formula; symmetry; method; result; lab value
ordered Ba₀.₅Ca₁.₅SiO₄; P2₁/m; r2SCAN meta-GGA; "crystallographic density Dx 3.47 g/cm³; energy above the lowest-energy combination of other phases 40 meV atom⁻¹; atomization energy per atom 6.16 eV atom⁻¹"; -
CsMn₃Br₆; I4/mmm; r2SCAN+U+rVV10; crystallographic density Dx 3.94 g/cm³; -
Cs₂Ag₂TiTe₄; C222; r2SCAN+rVV10; "crystallographic density Dx 5.46 g/cm³; energy above the lowest-energy combination of other phases -51 meV atom⁻¹; atomization energy per atom 3.40 eV atom⁻¹"; -
BeO; P63/mmc; GGA-PBE; "crystallographic density Dx 2.17 g/cm³; atomization energy per atom 6.06 eV atom⁻¹"; BeO (P63mc): density 3000 kg/m³ (300 K), cohesive energy 282.8 kcal/mol